Calculated properties

PBE0-D3(BJ)/SMD//B3LYP-D4 with no outer waters run on aqueous-phase ligand exchange between [Sn(OH)₄(H₂O)₂] and H₃PO₄ yielding [Sn(H₂PO₄)(OH)₃(H₂O)₂] + H₂O, ligand, in any protonation state: phosphate (remark: not checked against measurements, and ωB97M-V/SMD's mean absolute error on binding constants is 8.1 log units) finished: log K at 25 °C = 7.9
r2SCAN+rVV10 run on polar orthorhombic (Pca21) Hf0.5Zr0.5O2 with Al on 6.25% of the cation sites and compensating vacancies on 1.56% of the O sites, (001) film at -1% biaxial strain, one quasi-random Hf15Zr15Al2O63 cell, lowest unconstrained path found for polarization reversal in 32 formula units (remark: not checked against measurements) finished: ΔEsw (switching barrier) = 30.6 meV per formula unit
transition-state theory on optB88-vdW//r2SCAN+rVV10 run on amorphous InGaZnO₄ with 6.9 OH per 100 Å² of surface, reaction O-H* + HfCl4 → O-HfCl3* + HCl at a full inhibitor layer of (dimethylamino)trimethylsilane (bound by SiMe3(NMe2) + H* → SiC3H9* + C2H7N; 3.4 per nm²), surface cell area 1.16 nm², p = 10 Pa (remark: not checked against measurements; from a constrained structure, not a true saddle; one patch of a glass that a learned potential made; the slab has a lower form; the true top may be higher; with estimated vibrations) finished: Arrhenius activation energy Ea with the adsorbed state as initial state, T = 250 °C = 1.60 eV, log10(k/s⁻¹) from the adsorbed state at 250 °C = -4.9, log10 γ (γ = reaction probability per collision) at 250 °C = -17.7
PBEsol on HSE06 geometries run on ZB GaAs, Ga antisite on the As site, charge +1, spin 3/2, about Td symmetry, nucleus: As with 4 Ga at 2.45 to 2.46 Å, 6.94 Å from the atom with the most spin, mean of 12 alike (remark: the ground state is unsure) finished: ⁷⁵As nuclear quadrupole coupling constant = -1.53 MHz, site spin magnetisation (Voronoi-cell integration) = 0.005 electrons
r2SCAN+rVV10 run on tetragonal (P42/nmc) ZrO₂ co-doped with Y on 3.12% and Ga on 3.12% of the cation sites, with compensating vacancies on 1.56% of the O sites, fully relaxed, single Zr₃₀YGaO₆₃ SQS finished: mass density = 6.037 g/cc, effective frequency of the polar lattice vibrations = 228 cm⁻¹
harmonic transition-state theory on r2SCAN+rVV10//rev-vdW-DF2 run on the reaction SiH2I* → SiHI* + H* on Si/Ti-terminated C54-TiSi2(131) (axes a < b < c) (remark: the same calculation in rev-vdW-DF2 missed its lab check on barriers; the barrier may be too low, as DFT didn't follow the whole path) finished: log10 of the rate constant of the forward reaction in s⁻¹ at 200 °C = 8.6, log10 of the rate constant of the forward reaction in s⁻¹ at 300 °C = 9.4, log10 of the rate constant of the forward reaction in s⁻¹ at 400 °C = 9.9, 300 °C reverse rate constant per site at unit coverages, log10(k/s⁻¹) = 6.3
ωB97M-V//ωB97X-D3(BJ) run on gas-phase dissociative electron attachment e⁻ + Ru(allyl)(CO)2 → Ru(allyl)(CO)⁻ + CO (remark: not checked against measurements; a ground state's spin is unsure) finished: thermodynamic threshold (T = 0 K) = 1.08 eV
ωB97X-D3(BJ) run on gaseous Cu(NMe2)⁺, doublet, cation of: (dimethylamido)copper (remark: a structure keeps a stray imaginary mode) finished: d(Cu–N) = 1.891 Å